Crystal  Symmetry  Case  Theory  Remark  Result
Ag2Cu3  P4/mmm  (100) surface, 9.8 Å film  WC  -  density of states within about 0.2 eV of the Fermi level 0.316 states/eV per atom
triclinic Zr₂Br₃ClI₄  P1, triclinic  -  PET-OMat-S+D3(BJ) (machine-learned potential)  -  energy of formation -1.52 eV per atom
tetragonal Mg₄Zr₅  I4/mmm, tetragonal  (1 0 0) surface plane, 18.8 Å film  DFT (LDA)  doubtful: it includes the strain energy of another functional's geometry  surface energy 1.66 J/m²
trigonal RbMnO₆I  P312, trigonal  neutral manganese self-interstitial, 27-atom cell  B3LYP  -  calculated widest gap near the Fermi level 2.444 eV; calculated gap between filled and empty levels 2.444 eV; net spin moment of the cell 16 μB; largest spin moment on one atom 4.542 μB
tetragonal MgCu₂SnSe₄  P4̄2m, tetragonal  substitutional iodine on the selenium site, 1 in 16  DFT (r2SCAN)  doubtful: the average over energy may be far from the value at the Fermi level itself, and can even change the other way  density of states within about 0.4 eV of the Fermi level 0.117 states/eV per atom
Sr3Zr2PbO9  P-3m1  -  SCAN  -  energy of formation -3.05 eV per atom
Pt2Ag3  -  (110) film, about 9 Å thick ({210} on the underlying cubic axes), with Au for the outermost Ag  hybrid DFT (HSE06)  -  density of states within about 0.2 eV of the Fermi level 0.376 states/eV per atom
orthorhombic Si₂GeSn  I2₁2₁2₁, orthorhombic  neutral silicon-on-germanium antisite defect, 32-atom cell, from the pure elements  PET-MAD-S 1.6 (machine-learned potential)  -  defect formation energy 0.14 eV
InSb-I  -  substitutional germanium on the indium site, 1 in 16  SCAN  doubtful: it includes the strain energy of another functional's geometry  substitution energy 0.96 eV
AlGa3P2As2  P-1  -  MS-B86bl  -  calculated band gap 0.71 eV
hexagonal Au₃Ag₂Bi₃  P6₃/mcm, hexagonal  -  r2SCAN+SOC  -  density of states within about 0.4 eV of the Fermi level 0.372 states/eV per atom
cubic Hf₂Co₆B  Fm3̄m, cubic  (1 1 1) surface plane, 4.3 Å film  DFT (PBEsol)  -  surface energy 2.75 J/m²